At the rev-vdW-DF2 level, the reaction chd* → cyclo[CH2CHCHCHCHCH]* + H* on Ir(111) precovered with 3.1 acac per nm² (1.61 nm² cell, acac: acetylacetonate, chd: 1,3-cyclohexadiene) (remark: this method missed its lab check on clean surfaces' barriers; the layer has a lower arrangement that the search missed; the layer rearranges into a higher form than its reference, and a lower one may exist; the search may have missed a lower arrangement of the layer; it binds differently on the clean surface; the clean surface's cell may differ in width) shows a ΔE_a,app (covered − clean), with gas-phase reference states of 2.57 eV.

According to rev-vdW-DF2, the reaction RuF5* + Al* → RuF4* + AlF* on Ru(0001) precovered with 13.8 Al per nm² (surface cell area 1.02 nm²) (remark: this method missed its lab check on clean surfaces' barriers; the barrier may be too high, as the path starts above the reactants' lowest state; further bonds break past the saddle) has a ΔE_a,app (covered − clean), with gas-phase reference states of -0.67 eV.